First-principles data

K<sub>2</sub>FeSn<sub>2</sub>O<sub>6</sub> (space group #20)
functional: r²SCAN
largest local magnetic moment (spin contribution): 3.700 μB